Computed values

Co₄NiPtGa₆ (space group I4/mmm), at 15 GPa by DFT (PBEsol) => volume 11.3 Å³/atom
ordered In₀.₈Al₀.₂As₀.₂Sb₀.₈ (space group R3m) by SOGGA => volume 31.9 Å³/atom
Zr₂PdGa (space group P4/mmm) by rev-vdW-DF2 => volume 18.3 Å³/atom
In5P4Sb (space group I-4) by DFT (PBEsol) => volume 27.0 Å³/atom